Within r2SCAN, trigonal Ti2Ru [P-3m1] is found to have a total magnetic moment per atom of 0.42 μ_B/atom. Within PBEsol, monoclinic Mn2VO4 [C2/m] (remark: not the ground state) is found to have a total magnetic moment per atom of 1.57 μ_B/atom.